Calculated properties

[r2SCAN on r2SCAN+rVV10 geometries] glassy SiO2, reaction Si-O + H2S → Si-SH + H-O of one molecule with one Si-O bond, one bond chosen for product stability, 1.64 Å long, coordination 4 O at the attacked Si and 2 Si at the leaving O, angle at that O 128° (remark: the same calculation in r2SCAN+rVV10 missed its lab check on reaction energies; a learned potential made the glass): reaction energy (from the free gas and the empty glass, negative if favourable) = 0.25 eV